Simulation summary

formula  symmetry  functional  result
Se2Te  P2, no. 3  r2SCAN+rVV10  mean atoms-in-molecules (AIM) charge on Te 0.22 e; mean atoms-in-molecules (AIM) charge on Se -0.11 e
As2PTe3Y6  C2/m, no. 12  r2SCAN+rVV10  mean atoms-in-molecules (AIM) charge on Y 1.74 e; mean atoms-in-molecules (AIM) charge on As -2.00 e; mean atoms-in-molecules (AIM) charge on P -2.14 e; mean atoms-in-molecules (AIM) charge on Te -1.43 e
Al7Ni2Sc3  R-3m, no. 166  DFT (r2SCAN)  mean atoms-in-molecules (AIM) charge on Sc 1.45 e; mean atoms-in-molecules (AIM) charge on Ni -3.37 e; mean atoms-in-molecules (AIM) charge on Al 0.34 e
Cl5InK4  C2/m, no. 12  r2SCAN+rVV10  mean atoms-in-molecules (AIM) charge on K 0.85 e; mean atoms-in-molecules (AIM) charge on In 0.77 e; mean atoms-in-molecules (AIM) charge on Cl -0.83 e
AuFe3Pd12  P4/mmm, no. 123  DFT (r2SCAN)  mean atoms-in-molecules (AIM) charge on Fe 0.85 e; mean atoms-in-molecules (AIM) charge on Pd -0.20 e; mean atoms-in-molecules (AIM) charge on Au -0.19 e
Ag3Cl4Cs  Cmmm, no. 65  r2SCAN+rVV10  mean atoms-in-molecules (AIM) charge on Cs 0.85 e; mean atoms-in-molecules (AIM) charge on Ag 0.58 e; mean atoms-in-molecules (AIM) charge on Cl -0.65 e
AlGePt6  I-42m, no. 121  DFT (r2SCAN)  mean atoms-in-molecules (AIM) charge on Pt -0.52 e; mean atoms-in-molecules (AIM) charge on Al 2.19 e; mean atoms-in-molecules (AIM) charge on Ge 0.93 e
GaPt6Zn8  R-3, no. 148  DFT (r2SCAN)  mean atoms-in-molecules (AIM) charge on Pt -0.91 e; mean atoms-in-molecules (AIM) charge on Zn 0.58 e; mean atoms-in-molecules (AIM) charge on Ga 0.82 e
C4H14F6N2O6P2U2  P21/c, no. 14  r2SCAN+rVV10  mean atoms-in-molecules (AIM) charge on F -0.76 e
AuBa4Cu3  Pmm2, no. 25  DFT (r2SCAN)  mean atoms-in-molecules (AIM) charge on Ba 1.04 e; mean atoms-in-molecules (AIM) charge on Cu -0.93 e; mean atoms-in-molecules (AIM) charge on Au -1.37 e
MgTiCoIr  F-43m  DFT (r2SCAN)  mean atoms-in-molecules (AIM) charge on Mg 1.59 e; mean atoms-in-molecules (AIM) charge on Ti 1.47 e; mean atoms-in-molecules (AIM) charge on Co -0.71 e; mean atoms-in-molecules (AIM) charge on Ir -2.36 e
CaMgY2  P4/mmm, no. 123  DFT (r2SCAN)  mean atoms-in-molecules (AIM) charge on Ca 1.10 e; mean atoms-in-molecules (AIM) charge on Y 0.16 e; mean atoms-in-molecules (AIM) charge on Mg -1.42 e
MoO6RbTa  Imma, no. 74  DFT (r2SCAN)  mean atoms-in-molecules (AIM) charge on Rb 0.93 e; mean atoms-in-molecules (AIM) charge on Ta 3.06 e; mean atoms-in-molecules (AIM) charge on Mo 2.94 e; mean atoms-in-molecules (AIM) charge on O -1.15 e
Ir2PtRh  R3m, no. 160  DFT (r2SCAN)  mean atoms-in-molecules (AIM) charge on Rh 0.10 e; mean atoms-in-molecules (AIM) charge on Ir 0.02 e; mean atoms-in-molecules (AIM) charge on Pt -0.14 e
C6H6O4  P21/m, no. 11  r2SCAN+rVV10  mean atoms-in-molecules (AIM) charge on C 0.53 e; mean atoms-in-molecules (AIM) charge on H 0.06 e; mean atoms-in-molecules (AIM) charge on O -0.88 e
As2NiPd2V  Pmc21, no. 26  DFT (r2SCAN)  mean atoms-in-molecules (AIM) charge on V 1.16 e; mean atoms-in-molecules (AIM) charge on Ni -0.02 e; mean atoms-in-molecules (AIM) charge on Pd -0.13 e; mean atoms-in-molecules (AIM) charge on As -0.44 e
AuS2Se3Y6  C2/m, no. 12  DFT (r2SCAN)  mean atoms-in-molecules (AIM) charge on Y 1.76 e; mean atoms-in-molecules (AIM) charge on Au -2.47 e; mean atoms-in-molecules (AIM) charge on Se -1.57 e; mean atoms-in-molecules (AIM) charge on S -1.67 e
Al2CoFe2IrTi2  P-4m2, no. 115  DFT (r2SCAN)  mean atoms-in-molecules (AIM) charge on Ti 1.43 e; mean atoms-in-molecules (AIM) charge on Fe -1.02 e; mean atoms-in-molecules (AIM) charge on Co -1.76 e; mean atoms-in-molecules (AIM) charge on Ir -2.89 e; mean atoms-in-molecules (AIM) charge on Al 1.91 e
C2Ga2Nb3Ti  P3m1, no. 156  DFT (r2SCAN)  mean atoms-in-molecules (AIM) charge on Ti 1.52 e; mean atoms-in-molecules (AIM) charge on Nb 1.26 e; mean atoms-in-molecules (AIM) charge on Ga -0.74 e; mean atoms-in-molecules (AIM) charge on C -1.91 e
In2Mg8Zn  Immm, no. 71  DFT (r2SCAN)  mean atoms-in-molecules (AIM) charge on Mg 1.31 e; mean atoms-in-molecules (AIM) charge on Zn -3.57 e; mean atoms-in-molecules (AIM) charge on In -3.45 e
NH4AgMoSe4  P1  r2SCAN+rVV10  mean atoms-in-molecules (AIM) charge on Ag 0.26 e; mean atoms-in-molecules (AIM) charge on Mo 1.27 e; mean atoms-in-molecules (AIM) charge on N -1.14 e; mean atoms-in-molecules (AIM) charge on H 0.48 e; mean atoms-in-molecules (AIM) charge on Se -0.58 e
I7La3Se  P3m1, no. 156  r2SCAN+rVV10  mean atoms-in-molecules (AIM) charge on La 1.87 e; mean atoms-in-molecules (AIM) charge on Se -1.14 e; mean atoms-in-molecules (AIM) charge on I -0.64 e
IrTe4V  Pmn21, no. 31  r2SCAN+rVV10  mean atoms-in-molecules (AIM) charge on Ir -0.48 e; mean atoms-in-molecules (AIM) charge on V 1.14 e; mean atoms-in-molecules (AIM) charge on Te -0.17 e
BaInNi2  P63/mmc, no. 194  DFT (r2SCAN)  mean atoms-in-molecules (AIM) charge on Ba 1.17 e; mean atoms-in-molecules (AIM) charge on Ni -0.52 e; mean atoms-in-molecules (AIM) charge on In -0.13 e
Pt2Rh2W  C2/m, no. 12  DFT (r2SCAN)  mean atoms-in-molecules (AIM) charge on W 1.26 e; mean atoms-in-molecules (AIM) charge on Rh -0.12 e; mean atoms-in-molecules (AIM) charge on Pt -0.50 e
Ag2GaInSc4  R-3m, no. 166  DFT (r2SCAN)  mean atoms-in-molecules (AIM) charge on Sc 1.49 e; mean atoms-in-molecules (AIM) charge on Ag -1.39 e; mean atoms-in-molecules (AIM) charge on In -1.39 e; mean atoms-in-molecules (AIM) charge on Ga -1.77 e
CaMn2Ge2  I4/mmm  DFT (r2SCAN)  mean atoms-in-molecules (AIM) charge on Ca 1.41 e; mean atoms-in-molecules (AIM) charge on Mn 0.46 e; mean atoms-in-molecules (AIM) charge on Ge -1.16 e
Ba3BiNaO6  R-3c, no. 167  DFT (r2SCAN)  mean atoms-in-molecules (AIM) charge on Na 0.86 e; mean atoms-in-molecules (AIM) charge on Ba 1.56 e; mean atoms-in-molecules (AIM) charge on Bi 2.45 e; mean atoms-in-molecules (AIM) charge on O -1.33 e
C12H16O5  P-1, no. 2  r2SCAN+rVV10  mean atoms-in-molecules (AIM) charge on C 0.13 e; mean atoms-in-molecules (AIM) charge on H 0.12 e; mean atoms-in-molecules (AIM) charge on O -0.72 e
BIr2Rh4Zr2  I4/mmm, no. 139  DFT (r2SCAN)  mean atoms-in-molecules (AIM) charge on Zr 1.84 e; mean atoms-in-molecules (AIM) charge on Rh -0.52 e; mean atoms-in-molecules (AIM) charge on Ir -0.90 e; mean atoms-in-molecules (AIM) charge on B 0.20 e
B2Fe5SiV2  P4/mbm, no. 127  DFT (r2SCAN)  mean atoms-in-molecules (AIM) charge on V 1.19 e; mean atoms-in-molecules (AIM) charge on Fe -0.28 e; mean atoms-in-molecules (AIM) charge on Si 0.29 e; mean atoms-in-molecules (AIM) charge on B -0.62 e
Ba4Si3Zn  Pmm2, no. 25  DFT (r2SCAN)  mean atoms-in-molecules (AIM) charge on Ba 1.11 e; mean atoms-in-molecules (AIM) charge on Zn -0.74 e; mean atoms-in-molecules (AIM) charge on Si -1.24 e